Within PBEsol, the band of the Si-N stretch of NH2 bonded to Si (mixed with the motion of the slab's own bonds; 6 modes per cell) at the reacting site before the step N-H* + HfCl4 → N-HfCl3* + HCl on β-Si₃N₄(101̄0) with surface densities of 4.5 nm⁻² for NH₂ and 4.5 nm⁻² for NH (cell covering 1.3 square nanometres) (remark: such values missed their lab check in r2SCAN+rVV10) is found to have a mean harmonic wavenumber weighted by IR intensity of 845 cm^-1.
Ir(C2H4)2(acac) adsorbed on Ir(111) precovered with 5.6 CO per nm² (1.61 nm² cell, acac: acetylacetonate) was studied in r²SCAN+rVV10//rev-vdW-DF2 (remark: the same calculation in rev-vdW-DF2 missed its lab check on clean surfaces; it may split as it lands; it binds differently on the clean surface), where its adsorption energy penalty vs. the clean surface (positive = weaker binding) equals 0.80 eV.
Within r2SCAN, an O atom (bonded to 1 In and 3 Ga; 2.56 Å from the defect) at interstitial H (charge -1; as H on metal; nearest metals Ga at 1.7 Å, In at 1.9 Å, Ga at 3.0 Å, Ga at 3.3 Å and In at 3.3 Å) in indium gallium oxide (amorphous, 1 In per 2 Ga) (remark: not checked against measurements; a learned potential made the glass; usually not the lowest form at this charge; without the cell's charged background, about 0.2 eV higher per unit of positive charge; with the core hole its sign may differ) is found to have an initial-state O 1s core-level shift (CLS) from the mean O binding energy in the defect-free film of 0.71 eV and an O 1s BE shift (initial state only, same atom, defective minus pristine) of -0.35 eV.
The etch step (*O)SiF3 + HF(g) + NH3(g) → *OH + NH3(g) + SiF4(g) (HF breaking the last Si-O back bond, with NH3 as the proton's relay; once the site has reacted with 2 HF) on a-SiO₂ (1.4 free OH nm⁻²) (surface Si with pre-reaction bonds to F of 1.56, 1.57 and 1.58 Å and to O of 1.59 Å, of which the 1.59 Å one breaks, lateral cell area 1.45 nm²) was studied in HSE06-D3(BJ)//r²SCAN+rVV10 (remark: one patch of a glass that a learned potential made; one site of one small amorphous model; the surface is metastable, as it has a lower form), where its theoretical Eg of the thin slab before reaction, surface states included equals 7.06 eV, its slab valence band maximum (VBM) including surface states, relative to vacuum, before reaction equals -9.25 eV, its vacuum-aligned LUMO level of the starting slab equals -2.19 eV, its theoretical thin-slab band gap including surface states after the reaction step and removal of any gaseous product equals 7.05 eV, its vacuum-referenced energy of the slab's highest occupied state after reaction and desorption of any volatile product equals -8.95 eV and its lowest unoccupied orbital energy ε_LUMO of the slab relative to E_vac (post-step, any volatile product removed) equals -1.90 eV.